| formula | symmetry | functional | result |
|---|---|---|---|
| monoclinic Ba₅Sn₂ | C2/c | DFT (r2SCAN) | average QTAIM atomic volume of Ba 38.6 Å3; average QTAIM atomic volume of Sn 66.4 Å3 |
| monoclinic Mg₅Pd₂In₅ | C2/m | DFT (r2SCAN) | minimum Mg–Pd interatomic distance 2.72 angstrom; minimum Pd–In interatomic distance 2.72 angstrom; shortest In–In distance 2.87 angstrom; minimum Mg–In interatomic distance 2.90 angstrom |
| Cs2CeU2Se6 | C2/m | r2SCAN+rVV10 | magnetization M 0.5 Bohr magnetons per atom |
| hexagonal Ir₂Sn₃ | P6₃/mmc | DFT (r2SCAN) | absorptive part ε2 of the interband dielectric function averaged from 800 to 2500 nm 24 |
| tetragonal Al₂AsS₄ | P4/nnc | r2SCAN shifted to the HSE06 gap | direct optical absorption onset E_onset at 1 μm⁻¹ 3.06 eV; computed onset energy in excess of the band gap Eg 0.06 eV; direct optical absorption onset E_onset at 10 μm⁻¹ 3.20 eV; 589 nm absorption coefficient due to k-conserving transitions 0.00 per μm; limiting efficiency of a 0.5-micrometre-thick solar cell based on the direct absorption spectrum 3.9 % |
| orthorhombic Am₂Ti₂O₇ | Cmc2₁ | DFT (r2SCAN) | minimum Ti–O interatomic distance 1.77 angstrom; minimum Am–O interatomic distance 2.36 angstrom |
| monoclinic Ca₄MgRh | C2/c | DFT (r2SCAN) | absorptive part of the interband relative permittivity at 0.5 eV 83; absorptive part of the interband relative permittivity at 0.75 eV 47; absorptive part of the interband relative permittivity at 1 eV 29; absorptive part of the interband relative permittivity at 1.25 eV 18; absorptive part of the interband relative permittivity at 1.5 eV 12; absorptive part of the interband relative permittivity at 2 eV 6.9 |
| orthorhombic Y₃Mg₂Rh₃Zn | Amm2 | DFT (r2SCAN) | mean net atomic charge of Y from Bader analysis 1.60 e; mean net atomic charge of Mg from Bader analysis 1.41 e; mean net atomic charge of Rh from Bader analysis -2.45 e; mean net atomic charge of Zn from Bader analysis -0.26 e |